{"formula": "GdSI", "case": "P at the S position in a sheet, 1 in 12", "xc": "r2SCAN", "electron affinity [eV]": 5.86}
{"formula": "orthorhombic CaFeO3 (1 0 0)", "case": "5.3 Å film", "xc": "r2SCAN+SOC", "electron affinity [eV]": 5.41}
{"formula": "AlB2N3", "case": "O at the N position in a sheet, 16.7% O", "xc": "PBEsol", "remark": "doubtful", "electron affinity [eV]": 2.94}
{"formula": "Hf2Zr2SnS10", "sg": "C2/m", "case": "sheet, 2 layers", "xc": "TM", "electron affinity [eV]": 5.50}
{"formula": "Rb2TeO2F4 (1 1 0)", "sg": "C2/m, #12", "case": "5.2 Å film", "xc": "HSE06", "electron affinity [eV]": 1.36}
{"formula": "K2TlVSe4", "sg": "I-42m", "case": "(001) surface, 15.3 Å film", "xc": "PBEsol", "electron affinity [eV]": 4.44}
{"formula": "In3GaP2Sb2 (11-20)", "sg": "R3m, #160", "case": "6.5 Å film", "xc": "r2SCAN+D3(BJ)-ATM", "electron affinity [eV]": 4.47}
{"formula": "TiGeO4 (1 0 0)", "sg": "C2/m, #12", "case": "4.7 Å film", "xc": "r2SCAN+D3(BJ)", "electron affinity [eV]": 4.07}